First-principles data

According to HSE06, Pd4S (space group P-421c) has an energy of formation of -0.34 eV per atom. In experiments on Pd4S (P-421c), the formation enthalpy is -0.139 eV/atom (298 K).
At the PBEsol level, Ta2NbSi2 (tantalum niobium silicide) (space group P4/mbm, tetragonal) shows an energy of formation of -0.63 eV per atom.
At the optB86b-vdW level, Sr2Mn4SiGe3 (space group Amm2) (remark: doubtful: it includes the strain energy of another functional's geometry) shows an energy of formation of -0.22 eV per atom.
According to r2SCAN, IrRuNi6Ge2Si6 (space group R3) has an energy of formation of -0.39 eV per atom.
According to PBEsol, AlGaBi2S4 (aluminum gallium bismuth sulfide) (space group C2/m, monoclinic) has an energy of formation of -0.64 eV per atom.
At the optPBE-vdW level, ordered AgCl0.5Br0.5 (space group I-42d, tetragonal) shows an energy of formation of -0.55 eV per atom.
At the HSE06 level, NiAu4Ag (space group P4/mmm) (remark: doubtful: it includes the strain energy of another functional's geometry) shows an energy of formation of 0.04 eV per atom.
According to SOGGA, Pd6CoAl2 (space group Fmmm) (remark: doubtful: it includes the strain energy of another functional's geometry) has an energy of formation of -0.49 eV per atom.
At the vdW-DF3-opt2 level, YZn2Ga2 intermetallic (space group I4/mmm, tetragonal) (remark: doubtful: it includes the strain energy of another functional's geometry) shows an energy of formation of -0.44 eV per atom.
According to r2SCAN, Hf2ZrN2O3 (space group Amm2, orthorhombic) has an energy of formation of -3.04 eV per atom.
At the SevenNet-0 (machine-learned potential) level, Ru4Cu3O12 (space group Im-3) shows an energy of formation of -0.84 eV per atom.
At the HSE06 level, Sr2MgBi2 intermetallic (space group Cmc21, orthorhombic) shows an energy of formation of -0.92 eV per atom.
According to HSE06, Sr4MgZnAs4 (strontium magnesium zinc arsenide) (space group Cm, monoclinic) has an energy of formation of -1.15 eV per atom.
According to SevenNet-l3i5 (machine-learned potential), La2YIn3SeS5 (space group Cm, monoclinic) has an energy of formation of -1.40 eV per atom.
At the HSE06+D3(BJ) level, an ultrathin sheet of TaMo3ReS10 (tantalum molybdenum rhenium sulfide) (space group Cm, monoclinic) (1 layer) (remark: doubtful: it includes the strain energy of another functional's geometry) shows an energy of formation of -0.91 eV per atom.
According to r2SCAN, Sr2Cu3AuSn4 intermetallic (space group P1, triclinic) has an energy of formation of -0.43 eV per atom.
According to N12, Ti2NbP (titanium niobium phosphide) (space group Cmcm, orthorhombic) has an energy of formation of -0.99 eV per atom.
At the optPBE-vdW level, Ag2GeSiTe4 (space group Fmm2, orthorhombic) (remark: doubtful: it includes the strain energy of another functional's geometry) shows an energy of formation of 0.01 eV per atom.
At the PBEsol level, Y6Ru5Ag intermetallic (space group Immm, orthorhombic) shows an energy of formation of -0.28 eV per atom.
At the AM05 level, CoNiGe2 (space group Pmn21) (remark: doubtful: it includes the strain energy of another functional's geometry) shows an energy of formation of -0.28 eV per atom.
At the PBEsol level, Ba2AuSe (barium gold selenide) (space group Pmmn, orthorhombic) shows an energy of formation of -1.27 eV per atom.
According to SOGGA, stannite Cu2HgSnSe4 (space group I-42m) has an energy of formation of -0.23 eV per atom.
According to PBEsol, PbIn2O4 (lead indium oxide) (space group Fd-3m, cubic) has an energy of formation of -1.50 eV per atom.
At the BEEF-vdW level, Mn2FeCo7 intermetallic (space group P1, triclinic) (remark: doubtful: it includes the strain energy of another functional's geometry) shows an energy of formation of 0.07 eV per atom.